[AM05] ScHfPt4Si2 [Amm2, #38], Ge_{Si} (next to 3 Hf and 6 Pt), doped with 25% germanium: N(E) within ~0.4 eV of EF = 0.348 states/eV per atom